Calculated properties

| crystal | space group | case | theory | mean outward shift of the defect site's first shell of neighbours [Å] | largest shift of a host atom [Å] |
|---|---|---|---|---|---|
| WMoTe4 | P-3m1 | neutral Te vacancy (site 3 of 4), 36-atom cell | rev-vdW-DF2 | -0.236 | 0.271 |
| K2WO4 | C2/m | neutral O vacancy (site 1 of 3), 28-atom cell | r2SCAN | 0.283 | 0.376 |
| Cd5MgS3Te3 | Pm | neutral sulfur vacancy (next to 2 Cd and 2 Mg), 24-atom supercell | PBE | -0.070 | 0.755 |
| ordered Si0.5Ge0.375Sn0.125 | Pmm2 | neutral silicon vacancy (site 1 of 4), 32-atom supercell | LDA | -0.260 | 0.335 |
| ordered In0.75Al0.25N | R3m | neutral aluminum-on-indium antisite (site 3 of 3), 32-atom supercell | PBE | -0.197 | 0.233 |
| ordered Ga0.75Al0.25As | P3m1 | neutral arsenic vacancy (site 1 of 4), 32-atom supercell | PBE | -0.155 | 0.594 |
| SnAl3 | I4/mmm | neutral tin vacancy, 32-atom supercell | r2SCAN | -0.208 | 1.151 |
| ordered Zr0.5Ti0.5Si2 | Amm2 | neutral titanium-on-zirconium antisite, 30-atom supercell | PBE | -0.047 | 0.070 |
| L12 FePd3 | Pm-3m | neutral iron-on-palladium antisite, 32-atom supercell | PBEsol | -0.032 | 0.046 |
| Mo2SSe2Te | P3m1 | neutral selenium-on-sulfur antisite, 24-atom supercell | PBE+D3(BJ) | 0.028 | 0.028 |
| Au2SrO4 | I41/a | neutral gold vacancy, 28-atom supercell | r2SCAN | 0.166 | 0.238 |
| ZnHg2Cd5Se8 | P1 | neutral selenium vacancy (site 2 of 8), 32-atom supercell | r2SCAN | -0.229 | 1.272 |